With DFT (PBEsol), we obtain for Mn2IrAu (space group P4/mmm) (remark: not the ground state; without LO-TO splitting) a top zone-centre optical mode of 256 cm^-1.